Computed values

## AlRu₂Ta₃(110) in P4/mmm, film thickness 8.4 Å
LDA results
electronic density of states near the Fermi level (within about 0.2 eV): 0.615 states/eV per atom